Computed values

We ran HSE12s on a neutral Mg vacancy in Pd$_{6}$MnMg (I4mm, no. 107) (supercell size: 32 atoms) and found that its max. atomic spin moment m$_{s}$ is 4.587 Bohr magnetons.

We ran r2SCAN+rVV10 on a Ga-on-Sn substitution (site 2 of 2) in Sn$_{2}$Hf$_{3}$S$_{5}$Se$_{5}$ (P3m1, no. 156) (on 1 of 6 sublattice sites) (remark: doubtful: the moment doesn't fit the electron count, so bands are partly filled on this k-mesh) and found that its net spin magnetic moment per cell is 0.750 Bohr magnetons and its max. atomic spin moment m$_{s}$ is 0.198 Bohr magnetons.

We ran r2SCAN+SOC on neutral Ga on the Ag site in GaAgAu$_{5}$ (P4/mmm, no. 123) (supercell size: 28 atoms) and found that its DOS within ~0.4 eV of E$_{F}$ is 0.296 states/eV per atom.

When Au$_{4}$Pt$_{4}$Ti (Cm, no. 8) is calculated with HISS, the calculated energy band gap is 0.00 eV.

When a Si-on-Al substitution in AlCuI$_{4}$ (I$\bar{4}$, no. 82) (on 1 of 5 sublattice sites) is calculated with WC, the net spin magnetic moment per cell is 1 Bohr magnetons and the max. atomic spin moment m$_{s}$ is 0.258 Bohr magnetons.

When the lanthanum iron oxide (11$\bar{2}$0) surface (R$\bar{3}$c, no. 167) (10.9 Å thin film) is calculated with DFT-HSE06 (remark: doubtful), the calculated energy band gap is 1.20 eV.

When Ag$_{3}$AuPt$_{2}$ (P$\bar{3}$m1, no. 164) is calculated with r2SCAN+D3(BJ), the DOS within ~0.4 eV of E$_{F}$ is 0.341 states/eV per atom.

When a Be-on-Ni substitution (site 1 of 2) in α-nickel(II) molybdate (on 1 of 4 sublattice sites) is calculated with DFT-PBEsol, the net spin magnetic moment per cell is 6 Bohr magnetons and the max. atomic spin moment m$_{s}$ is 1.526 Bohr magnetons.

When a (101) film of Fe2Co2Pd (about 11 Å thick (on the ordered crystal's own axes), with Mn for the outermost Co) is calculated with N12, the work function φ is 3.67 eV.

We ran DFT-r2SCAN on Ca2LaYGa4Si4 (C2/m) and found that its DOS within ~0.4 eV of E$_{F}$ is 0.336 states/eV per atom.

When the Pt$_{4}$Ru$_{5}$ (001) surface (I4/mmm, no. 139) (3.8 Å thin film) is calculated with DFT-HSE06, the work function φ is 5.40 eV.

When the L21 InAg$_{2}$Er (110) surface (7.3 Å thin film) is calculated with DFT-PBEsol, the mean NN distance is 2.918 Å, the extent of the slab's atomic coordinates along the surface normal is 5.191 Å and the separation of the closest pair of atoms is 2.891 Å.

We ran DFT-HSE06 on the InLi$_{2}$RbCl$_{6}$ (11$\bar{2}$0) surface (R$\bar{3}$, no. 148) (6.4 Å thin film) and found that its EA is 3.32 eV.

We ran DFT (LDA) on a neutral O vacancy (next to 3 Si) in ordered Ge$_{0.5}$Si$_{0.5}$O$_{2}$ (Pmmm, no. 47) (48-atom supercell, referenced to the pure elements) (remark: doubtful: it includes the strain energy of another functional's geometry) and found that its formation enthalpy is 7.04 eV.

We ran DFT-PBEsol on an Au-on-Ni substitution (site 3 of 3) in Ni$_{3}$PtCo$_{4}$ (Pmma, no. 51) (on 1 of 12 sublattice sites) and found that its DOS within ~0.4 eV of E$_{F}$ is 1.155 states/eV per atom, its spin polarization near the Fermi level is -68.81 %, its net spin magnetic moment per cell is 36.79 Bohr magnetons and its max. atomic spin moment m$_{s}$ is 1.776 Bohr magnetons.

We ran DFT (LDA) on a Sn-on-Sb substitution (site 4 of 4) in In$_{7}$As$_{3}$Sb$_{4}$ (R3m, no. 160) (8.33% Sn doping) (remark: doubtful) and found that its net spin magnetic moment per cell is 0.000 Bohr magnetons and its max. atomic spin moment m$_{s}$ is 0.000 Bohr magnetons.